DFT results

According to PET-OMAD-S (machine-learned potential), orthorhombic Al2InP2N (Imm2, #44) has a formation energy of -0.52 eV/atom.